Calculated properties

At the HISS level, interstitial O atom in the vicinity of the a-Al₂O₃/a-In₃GaZn₂O₈ interface (2.9 Å into the amorphous Al2O3 from interface 2, bonded to 2 Al + 1 In at charge +2, bonded to 2 Al + 1 Zn at charge -2, Fermi level at the VBM of amorphous In3GaZn2O8, against O2 molecules) (remark: one site in one model; its depth differs with its charge; not checked against measurements) shows a formation energy (charge -1) of 3.64 eV.
According to r2SCAN, interstitial O in amorphous In-Zn-O with an In/Zn atomic ratio of 5/1 (at a site where it rests at charge 0 as a peroxide ion, with O bonded to In at 2.13 Å, In at 2.21 Å, and O bonded to In at 2.14 Å, In at 2.33 Å, In at 2.63 Å, Fermi level at the conduction band minimum, against ½O2) (remark: a learned potential made the glass; not checked against measurements, and a related check on crystals missed; a single hole may be bound too weakly; one site in one model; includes a lasting rearrangement of the glass) has a formation energy (charge -1) of 0.68 eV.
At the r²SCAN+rVV10//rev-vdW-DF2 level, Ru(OH) adsorbed on Al/Ru-terminated RuAl(110) (remark: the same calculation in rev-vdW-DF2 missed its lab check; the slab's lower magnetic state isn't used) shows a formation energy (against Ru(s), H2O(g) and H2(g)) of 0.68 eV.
At the rev-vdW-DF2 level, SiH2I adsorbed on Si-terminated tetragonal MoSi2(112) precovered with 8.1 Cl per nm² (1.24 nm² cell) (remark: this method missed its lab check on clean surfaces; the surface itself rearranges; the layer rearranges into a lower form than its reference; the layer has a lower arrangement that the search missed; may include a further rebuilding of the surface) shows a formation energy (against SiH4(g), HI(g) and H2(g)) of -0.36 eV and a change in adsorption energy from the clean surface (positive if weaker) of 1.36 eV.
According to HSE06, interstitial H in the GeO₂/Ge(001) interface region (2.5 Å into the Ge from interface 2, bonded to 1 O at charge +1, bonded to 1 Ge at charge -1, Fermi level at the VBM of Ge, against H2 molecules) (remark: one site in one model; includes a wider rearrangement of the stack; not checked against measurements) has a formation energy (charge 0) of 1.51 eV and a formation energy (charge -1) of 1.66 eV.
At the RPBE//rev-vdW-DF2 level, SiCl₃* on Si/Ti-terminated Ti₅Si₃(0001) (remark: the same calculation in rev-vdW-DF2 missed its lab check; the program warned about an electronic state) shows a formation energy (against HCl(g), SiH4(g) and H2(g)) of -3.64 eV.
According to r²SCAN+rVV10//rev-vdW-DF2, Al(CH3)2 adsorbed on Al-terminated γ-TiAl(110) precovered with 3.7 CH3CH(CH3)O per nm² (1.37 nm² cell) (remark: the same calculation in rev-vdW-DF2 missed its lab check on clean surfaces; the layer rearranges into a higher form than its reference, and a lower one may exist; the search may have missed a lower arrangement of the layer; the slab's lower magnetic state isn't used) has a formation energy (against Al(s), CH4(g) and H2(g)) of 0.11 eV.
At the HISS level, interstitial H atom in the vicinity of the a-Y₂O₃/a-SiO₂ interface (2.0 Å into the amorphous SiO2 from interface 1, bonded to 1 O at charge +1, bonded to 1 Si at charge -1, Fermi level at the VBM of amorphous Y2O3, against H2 molecules) (remark: one site in one model; includes a wider rearrangement of the stack; the H stays a proton, with its electrons on the stack's own atoms; not checked against measurements) shows a formation energy (charge 0) of 1.91 eV.
According to RPBE//rev-vdW-DF2, CH₂C(CH)CH₂* on Hf/N-terminated HfN(100) (remark: the same calculation in rev-vdW-DF2 missed its lab check) has a formation energy (against CH4(g) and H2(g)) of 4.81 eV.
At the HISS level, the N_O centre near the interface of Al₂O₃-capped GaN(0001) (1.1 Å into the amorphous Al2O3 from interface 2, the N face, (000-1), of GaN against Al2O3, at a site bonded to 3 Al, Fermi level at the VBM of GaN, against N2 molecules and O2 molecules) (remark: one site in one model; not checked against measurements) shows a formation energy (charge +1) of 4.06 eV, a formation energy (charge 0) of 4.91 eV and a formation energy (charge -1) of 7.24 eV.
At the rev-vdW-DF2 level, SiF3 adsorbed on Rh(100) (remark: this method missed its lab check) shows a formation energy (against HF(g), SiH4(g) and H2(g)) of -4.99 eV.
According to r2SCAN, a Si vacancy near the interface of Si4O5N2 on Si(001) (0.6 Å into the Si from interface 2, at a site bonded to 2 O + 2 Si, Fermi level at the VBM of Si, against Si) (remark: one site in one model; includes a wider rearrangement of the stack; its rebonding leaves an atom further out short of a bond; not checked against measurements) has a formation energy (charge +2) of 3.92 eV.
According to rev-vdW-DF2, CH₃CHI on Cl-precovered Ir(111) (7.8 Cl/nm²) (1.03 nm² cell) (remark: this method missed its lab check on clean surfaces; the search may have missed a lower arrangement of the layer) has a formation energy (against CH4(g), HI(g) and H2(g)) of 1.64 eV.
According to HISS, interstitial H in amorphous In-Al oxide (In:Al = 2:1) (mean over sites, Fermi level at the conduction band minimum, against ½H2) (remark: a learned potential made the glass; not checked against measurements; some of its traps are shallow in r2SCAN, and may ionise in a larger cell) has a formation energy (charge -1) of 0.18 eV.
At the rev-vdW-DF2 level, C₂H₅ on Cl-precovered Ru(0001) (5.9 Cl/nm²) (1.02 nm² cell) (remark: this method missed its lab check on clean surfaces) shows a formation energy (against CH4(g) and H2(g)) of 1.12 eV and a change in adsorption energy from the clean surface (positive if weaker) of 0.38 eV.
At the rev-vdW-DF2 level, Al(N(CH3)2)(MeCp) adsorbed on Al-terminated D023-ZrAl3(110) (remark: this method missed its lab check) shows a formation energy (against Al(s), CH4(g), NH3(g) and H2(g)) of 5.70 eV.
According to RPBE//rev-vdW-DF2, AlCp adsorbed on Al-terminated NiAl(100) (remark: the same calculation in rev-vdW-DF2 missed its lab check; an adsorbate's ring lies on the surface, and has nearly left its metal) has a formation energy (against AlCp(g)) of -1.37 eV and a formation energy (against Al(s), CH4(g) and H2(g)) of 5.85 eV.
At the RPBE//rev-vdW-DF2 level, atomic H adsorbate on Al-terminated Al₃Ti(110) with a preadsorbed H density of 21.4 per nm² (1.4 nm² cell) (remark: the same calculation in rev-vdW-DF2 missed its lab check on clean surfaces; the surface itself rearranges) shows a formation energy (against H2(g)) of 0.25 eV and a change in adsorption energy from the clean surface (positive if weaker) of 0.24 eV.
According to rev-vdW-DF2, CCCC adsorbed on Sc/Si-terminated ScSi(010) (axes c < a < b) (remark: this method missed its lab check) has a formation energy (against CH4(g) and H2(g)) of 6.75 eV.
At the HSE06 level, interstitial H in amorphous Ga-Sn-Zn oxide (Ga:Sn:Zn = 1:2:4) (mean over sites, Fermi level at the conduction band minimum, against ½H2) (remark: a learned potential made the glass; not checked against measurements) shows a formation energy (charge +1) of -0.78 eV, a formation energy (charge -1) of -0.04 eV and a formation energy (charge -1, counting only the hydride at -1) of 1.01 eV.
At the HSE06 level, interstitial H in amorphous In-Si oxide (In:Si = 5:1) (mean over sites, Fermi level at the conduction band minimum, against ½H2) (remark: a learned potential made the glass; not checked against measurements; some of its traps are shallow in r2SCAN, and may ionise in a larger cell) shows a formation energy (charge -1) of 0.45 eV.
At the HISS level, an O vacancy near the interface of Si2N2O on Si(001) (1.8 Å into the amorphous Si2N2O from interface 2, at a site bonded to 2 Si, Fermi level at the VBM of Si, against O2 molecules) (remark: one site in one model; the defect moves or rebonds away from this site; not checked against measurements) shows a formation energy (charge 0) of 5.34 eV.
At the HSE06 level, O at an interstitial site in a-In₂O₃ (mean over sites, Fermi level at the conduction band minimum, against ½O2) (remark: a learned potential made the glass; not checked against measurements, and a related check on crystals missed) shows a formation energy (charge -2) of -0.29 eV.
At the HISS level, V_Ga near the interface of Al₂O₃ with the (110) face of In₀.₅Ga₀.₅As (1.0 Å into the In0.5Ga0.5As from interface 1, the upper (110) face of In0.5Ga0.5As against Al2O3, at a site bonded to 3 As + 1 O, Fermi level at the VBM of In0.5Ga0.5As, against α-Ga) (remark: one site in one model; includes a wider rearrangement of the stack; not converged with the cell's size; a hybrid's energy for a metal is a doubtful reference; not checked against measurements) shows a formation energy (charge -1) of 2.73 eV.
According to HSE06+D3(BJ), an extra hydrogen atom in an interstitial position near the boundary between Al₂O₃ (amorphous) and MoS₂ (monolayer) (1.0 Å into the amorphous Al2O3 from interface 1, bonded to 1 O at charge +1, bonded to 1 S at charge -1, Fermi level at the VBM of monolayer MoS2, against H2 molecules) (remark: one site in one model; its depth differs with its charge; not checked against measurements) has a formation energy (charge -1) of 3.23 eV.
At the r2SCAN level, interstitial F in amorphous Ga-Zn oxide (Ga:Zn = 1:2) (at a site where it rests at charge -1 as a fluoride ion, with F bonded to Zn at 2.06 Å, Zn at 2.12 Å, Zn at 2.12 Å, Fermi level at the conduction band minimum, against ½F2) (remark: a learned potential made the glass; not checked against measurements; one site in one model) shows a formation energy (charge -1) of -3.64 eV.
At the HSE06 level, interstitial Ga atom in the vicinity of the a-HfO₂/a-InGaZn₄O₇ interface (1.0 Å into the amorphous InGaZn4O7 from interface 2, bonded to 5 O at charge +3, Fermi level at the VBM of amorphous InGaZn4O7, against α-Ga) (remark: one site in one model; includes a wider rearrangement of the stack; the defect moves or rebonds away from this site; not converged with the cell's size; a hybrid's energy for a metal is a doubtful reference; not checked against measurements) shows a formation energy (charge +3) of -9.76 eV.
At the HSE06 level, an O vacancy near the interface of orthorhombic HfO2(100) on amorphous SiO2 (0.6 Å into the amorphous SiO2 from interface 1, at a site bonded to 1 Hf + 1 Si, Fermi level at the VBM of orthorhombic HfO2, against O2 molecules) (remark: one site in one model; the carrier is trapped on other atoms nearby; not converged with the cell's size; not checked against measurements) shows a formation energy (charge -2) of 15.86 eV.
According to r2SCAN, an O vacancy near the amorphous SiO₂/β-Ga₂O₃(-201) interface (5.8 Å into the amorphous SiO2 from interface 2, at a site bonded to 2 Si, Fermi level at the VBM of β-Ga2O3, against O2 molecules) (remark: one site in one model; not checked against measurements) has a formation energy (charge 0) of 6.04 eV.
At the HISS level, interstitial O atom in the vicinity of the a-HfO₂/a-In₂O₃ interface (1.0 Å into the amorphous In2O3 from interface 1, bonded to 1 Hf + 2 In at charge +2, bonded to 2 Hf + 2 In at charge -2, Fermi level at the VBM of amorphous In2O3, against O2 molecules) (remark: one site in one model; the defect moves or rebonds away from this site; not converged with the cell's size; not checked against measurements) shows a formation energy (charge 0) of 0.58 eV.
According to optB88-vdW//rev-vdW-DF2, HCO on the (110) surface of molybdenum precovered with 3.6 PF₃ species per nm² (1.12 nm² cell) (remark: the same calculation in rev-vdW-DF2 missed its lab check on clean surfaces) has a formation energy (against CH4(g), H2O(g) and H2(g)) of 0.11 eV and a change in adsorption energy from the clean surface (positive if weaker) of -0.04 eV.
At the r²SCAN+rVV10//rev-vdW-DF2 level, CH2OH adsorbed on Si-terminated HfSi(210) (axes b < c < a) (remark: the same calculation in rev-vdW-DF2 missed its lab check) shows a formation energy (against CH4(g), H2O(g) and H2(g)) of 1.02 eV.